Computed values

HSE06-D3(BJ)//r2SCAN+rVV10 gives the reaction O-SiH2(NHtBu)* + NH2 → O-SiH(NHtBu)* + NH3 (hydrogen abstraction by a radical; following O-H* + SiH2(NHtBu)2 → O-SiH2(NHtBu)* + tBuNH2; the grafted Si is bonded to one O of the surface) on (101)-oriented alpha-cristobalite SiO2 with a silanol number of 4.9 OH/nm2 (all single silanols) (cell area 1.63 nm²) (remark: not checked against measurements; depends by tenths of an eV on whether the radical is hydrogen-bonded; depends on whether the radical takes a hydrogen bond) a ΔE‡ relative to the adsorbed reactants of 0.43 eV, a relative energy of the TS (separated reactants = 0) of -0.07 eV, a reverse barrier from the adsorbed products of 1.41 eV and an overall ΔE‡ including the desorption step (greatest rise from any state to any that follows it) of 0.62 eV.